{"compound": "[CeCl2(H2O)6]²⁺ complex in water", "system": "square antiprismatic, singlet", "method": "B3LYP-D4/C-PCM with no outer waters", "highest harmonic wavenumber [cm-1]": 3818}
{"compound": "CH2CO* on Ni(111)", "method": "RPBE//rev-vdW-DF2", "remark": "the same calculation in rev-vdW-DF2 missed its lab check", "adsorption energy (negative if bound) [eV]": -0.40, "formation energy (against CH4(g), H2O(g) and H2(g)) [eV]": 3.55}
{"compound": "V_OH defect (one H inside an O vacancy) in a-In-Ga-Zn-O with In:Ga:Zn = 3:1:1", "system": "mean over sites, Fermi level at the conduction band minimum, against ½O2 and ½H2", "method": "HISS", "remark": "a learned potential made the glass; not checked against measurements; some of its traps are shallow in r2SCAN, and may ionise in a larger cell", "formation energy (charge -1) [eV]": 4.77}
{"compound": "clean (-111) face of ZrO2 in the monoclinic phase", "system": "Cl atom (bonded to 2 Zr of the surface) of reacted SiH2Cl2 (split into ClH2Si (on O and Zr) and Cl (on Zr)), coverage 0.75 per nm²", "method": "r2SCAN on r2SCAN+rVV10 geometries", "remark": "other products may be lower", "Bader charge of Cl (ground state) [e]": -0.73, "Bader charge of Cl (with the core hole, counting its charge) [e]": 0.00, "adsorbate's gain of Bader electrons with the core hole (which overstates the charge transfer)": 0.23}
{"compound": "H-atom loss on electron ionization of gaseous CHFI (products: CFI⁺ + H + 2 e⁻)", "method": "B2GP-PLYP-D3(BJ)//ωB97X-D3(BJ)", "remark": "not checked against measurements", "thermochemical threshold energy at 0 K [eV]": 12.57}
{"compound": "InGaZnO4 with an amorphous structure", "system": "Ga atom (bonded to 4 O; 3.45 Å from the defect) at an O vacancy (charge +2; the missing O was bonded to 3 In and 1 Ga; nearest metals Ga at 2.2 Å, In at 2.2 Å, In at 2.3 Å, In at 2.6 Å and Ga at 3.4 Å)", "method": "LAK on r2SCAN geometries", "remark": "such values missed their lab check; a learned potential made the glass", "quadrupole coupling C_Q of ⁷¹Ga [MHz]": 14.9}
{"compound": "ZrO2 in the tetragonal P42/nmc structure with Ca replacing 9.38% of the cations, charge-balanced by vacancies on 4.69% of the O sites", "system": "stress-free, one quasi-random Zr29Ca3O61 cell", "method": "HSE06 hybrid DFT", "remark": "not checked against measurements; the tetragonal cell is distorted, and is tetragonal only on average", "mean optical permittivity": 4.54}
{"compound": "elementary step cyclo[CCHCHCHCHCH]* + O* -> cyclo[CCCHCHCHCH]* + OH* on the Ru(10-15) surface", "method": "r2SCAN+rVV10//rev-vdW-DF2", "remark": "the same calculation in rev-vdW-DF2 missed its lab check", "activation barrier from the separately adsorbed reactants [eV]": 1.90}